DFT results

Formula; Space group; System; Method; Net spin moment of the cell [μB]; Largest spin moment on one atom [μB]
GeO2 (germanium dioxide); Pnma, no. 62; indium substituting for germanium, substituted fraction x = 1/8; r2SCAN meta-GGA; 1; 0.273